Within r2SCAN, Li2TiOS2 (space group P21/c) is found to have a number of 3d electrons per titanium atom in filled states of 2.4, a band center ε_3d − E_VBM of occupied Ti states of -2.91 eV, a number of 2p electrons per oxygen atom in filled states of 4.9, a band center ε_2p − E_VBM of occupied O states of -4.00 eV, a number of 3p electrons per sulfur atom in filled states of 4.9 and a band center ε_3p − E_VBM of occupied S states of -1.41 eV.

Within r2SCAN, La3Al4Sn2 (space group C2/m) is found to have a density of states at the Fermi energy including spin-orbit interaction of 0.35 per eV per atom.

Cu3Ag (space group R-3m) was studied in r2SCAN, where its real permittivity ε′ at 633 nm equals -11 and its imaginary part of the dielectric constant at a wavelength of 633 nm equals 6.5.

Ag2Au (space group Immm) was studied in r2SCAN, where its mean Bader charge on silver atoms equals 0.15 e and its mean Bader charge on gold atoms equals -0.29 e.

Zr3RuS6 (space group R-3) was studied in r2SCAN, where its 4d-projected local density of states at the Fermi level per eV per zirconium atom equals 0.86, its 4d-projected local density of states at the Fermi level per eV per ruthenium atom equals 0.90 and its 3p-projected local density of states at the Fermi level per eV per sulfur atom equals 0.10.

Ca2HfSe4 (space group Pbam) was studied in r²SCAN+rVV10, where its splitting of the top two valence bands equals 0.23 eV.

Within r2SCAN, the 237Np Mössbauer spectrum of NaAlNpO5 (space group C2/c) is found to have a Np IS vs. NpAl2 of -64 mm/s.

Within r²SCAN+U, Ba3MnHf2O9 (space group P-3m1) is found to have a hydrostatic pressure coefficient of the energy gap of 53.6 meV/GPa, a calculated change in band gap per unit volumetric strain of -9.12 eV, a calculated rate of change of the minimum vertical gap with the natural logarithm of volume of -9.24 eV, a normalized volume derivative of the magnetic moment, (V/M)(dM/dV) of 0.71 and a bulk modulus B of 170 GPa.

Within r²SCAN+rVV10, Te2S3Cl (space group P-1) is found to have a density-of-states mass md* for holes of 2.0 m_e, a 300 K effective density of valence-band states NV of 7.1e+19 cm^-3 and a splitting of the top two valence bands of 0.37 eV.

The 193Ir Mössbauer parameters of Cr5Ir (space group Cmmm) was studied in r2SCAN, where its chemical isomer shift of Ir relative to iridium metal equals 0.98 mm/s.

Within r2SCAN, La4Ir7Ge6 (space group Im-3m) is found to have a Vzz(La) of 19.3 ×10²¹ V/m², an EFG asymmetry (La) of 0.00, a magnitude of the La quadrupole coupling constant of 96.0 MHz, a highest nuclear quadrupole resonance frequency of lanthanum of 20.6 MHz, a Vzz(Ge) of 3.74 ×10²¹ V/m² and an EFG asymmetry (Ge) of 0.00.

Within r²SCAN+U, BiCrBO5 (space group C2/c) is found to have a magnitude of the Cr quadrupole coupling constant of 32.6 MHz, a highest nuclear quadrupole resonance frequency of chromium of 17.0 MHz, a Vzz(B) of 0.16 ×10²¹ V/m², an EFG asymmetry (B) of 0.03, a magnitude of the B quadrupole coupling constant of 0.160 MHz and a highest nuclear quadrupole resonance frequency of boron of 0.080 MHz.